DFT results

## MnZnF₄ (space group C2/c)
PBEsol results
ΔH_f: -2.21 eV per atom

## ordered Sc₀.₄In₀.₄Al₀.₂N (space group R3m), P = 20 GPa
PBEsol results
computed lowest direct band-gap energy E_dir: 2.438 eV

## Ba₂IrO₆ (space group Fm-3m), +4.5% (110) biaxial strain, out-of-plane dimension fixed
PET-OMat-S (machine-learned potential) results
ΔE vs. the undeformed cell: 20.11 meV per atom
average in-plane normal stress (+ tensile, − compressive): 3.999 GPa

## Au₈Zn₂Cd (space group C2/m)
r²SCAN+SOC results
remark: doubtful: it includes the strain energy of another functional's geometry
ΔH_f: -0.15 eV per atom

## WAs (space group Pnma), (001) biaxial strain, ε = +1%
r2SCAN results
maximum distance from W to its first-shell neighbors: 2.802 Å
ε_⊥ (normal to the (001) plane): -0.824 %

## C7H8Te (space group P21), on the lattice of C7H8Se
HSE12 results
computed VBM–CBM gap: 3.81 eV

## K₄WO₅ (space group I4), (110) biaxial strain, ε = -1%
Hartree-Fock results
remark: doubtful: the cells may differ in a second way, such as a distortion that only some of them made, so their differences needn't come from the stated change
ΔE vs. the undeformed cell: -0.704 meV per atom
average in-plane normal stress (+ tensile, − compressive): -0.370 GPa

## PdPbS2Te (space group C2/m)
r²SCAN+rVV10 results
average volume per atom: 28.4 Å3/atom

## TaTiCo₄Mo₂ (space group P-4m2)
r2SCAN results
ΔH_f: 0.20 eV per atom

## Sc₂Au (space group I4/mmm)
AM05 results
average volume per atom: 20.9 Å3/atom

## C₂H₇N₃S₂ (space group P-1)
DD-r²SCANH results
computed lowest direct band-gap energy E_dir: 3.441 eV

## ZnCl2, sheet, -0.75% biaxial strain in its plane
PBEsol+U results
remark: without LO-TO splitting
highest optical phonon frequency at Γ: 284 cm^-1

## Hf2Br5Cl (space group Amm2)
PBEsol results
remark: doubtful: it includes the strain energy of another functional's geometry
ΔH_f: -1.59 eV per atom

## ordered Mn₃Si₁.₅Ge₀.₅ (space group R3m), P = 12 GPa
PBEsol results
total magnetic moment per atom: 0.56 μB per atom

## bilayer nickelate La326
LDA results
remark: doubtful: it includes the strain energy of another functional's geometry
ΔH_f: -2.86 eV per atom

## Au₃Ni₄In₂ (space group C2/m), (001) biaxial strain, ε = -2%
vdW-DF3-opt1 results
electronic density of states near the Fermi level (within about 0.2 eV): 0.445 states/eV per atom